Compound & Space group & Theory & Result \\
\hline
Cs2ThO3 & C2/m & r²SCAN & nearest neighbours (Th–O) 2.36 Å; nearest neighbours (Cs–O) 2.85 Å \\
Ce$_{4}$CBr$_{2}$Cl$_{3}$ & No. 12 & r²SCAN+U & nearest neighbours (Ce–C) 2.56 Å; nearest neighbours (Ce–Cl) 2.86 Å; nearest neighbours (Ce–Br) 3.06 Å \\